crystal	case	functional	remark	result
O vacancy near the interface of SiO$_2$ on 4H-SiC, polar (0001)/(000-1) faces	3.1 Å into the amorphous SiO2 from interface 1, the Si face, (0001), of 4H-SiC against SiO2, total charge 0, reaction: Si-Si + HF → Si-F + H-Si	r2SCAN	one path at one site in one model; not checked against measurements	ΔE‡ (forward) 0.57 eV; reverse activation energy 2.45 eV; ΔE = E$_{final}$ − E$_{initial}$ -1.89 eV
Si DB backed by three Si atoms near the Si(001)/HfO$_2$ interface	0.6 Å into the Si from interface 1, the upper (001) face of Si against HfO2, total charge 0, reaction: Si-H + NH3 → Si-NH2 + H2	RPBE	one path at one site in one model; the bonds that change differ from those named; not checked against measurements	ΔE‡ (forward) 0.37 eV; reverse activation energy 0.50 eV; ΔE = E$_{final}$ − E$_{initial}$ -0.13 eV
near-interface Si dangling bond with two O and one Si back-bonds at SiO$_2$ on Si(110)	1.4 Å into the amorphous SiO2 from interface 1, total charge 0, reaction: among the atoms of Si• + H2S, a step that breaks S-H and forms Si-H	r2SCAN+rVV10	one path at one site in one model; a more direct path may be much lower; the reactants have a lower arrangement; not checked against measurements	ΔE‡ (forward) 0.18 eV
Si DB backed by three Si atoms near the Si(001)/HfSiO$_4$ interface	0.5 Å into the Si from interface 2, the lower (001) face of Si against HfSiO4, total charge 0, reaction: Si-Cl + H2O → Si-OH + HCl	r2SCAN+rVV10	one path at one site in one model; more than one step, with one saddle converged; not checked against measurements	ΔE‡ (forward) 1.49 eV
O vacancy near the SiO$_2$/Si$_{0.5}$Ge$_{0.5}$(001) interface, with Si$_{0.5}$Ge$_{0.5}$ strained to Si	0.1 Å into the amorphous SiO2 from interface 1, total charge +1, reaction: among the atoms of Si-H-Si, a step that breaks Si-H and forms Si-Si and O-H	HSE06	one path at one site in one model; a more direct path may be much lower; more than one step, with one saddle converged; not checked against measurements	ΔE‡ (forward) 1.86 eV; reverse activation energy 1.12 eV
regular Si–O bond near the interface between amorphous SiO$_2$ and amorphous Hf$_{0.5}$Zr$_{0.5}$O$_2$ on top of it	1.5 Å into the amorphous SiO2 from interface 1, total charge 0, reaction: Si-O + H2 → Si-H + H-O	HSE06	one path at one site in one model; not checked against measurements	ΔE‡ (forward) 0.70 eV; reverse activation energy 1.00 eV; ΔE = E$_{final}$ − E$_{initial}$ -0.30 eV
O vacancy near the interface of SiO$_2$ on relaxed Si$_{0.25}$Ge$_{0.75}$(001)	0.1 Å into the Si0.25Ge0.75 from interface 1, total charge +1, reaction: Si-H-Si → Si-Si + H on a nearby anion	HISS	one path at one site in one model; not checked against measurements	ΔE‡ (forward) 2.15 eV
Si DB backed by three Si atoms near the Si(001)/Al$_2$O$_3$ interface	0.5 Å into the Si from interface 2, the lower (001) face of Si against Al2O3, total charge 0, reaction: among the atoms of Si-Cl + H2O, a step that breaks Si-Cl, Al-O and O-H and forms Si-O, Al-Cl and O-H	HSE06	one path at one site in one model; a more direct path may be much lower; more than one step, with one saddle converged; not checked against measurements	ΔE‡ (forward) 0.55 eV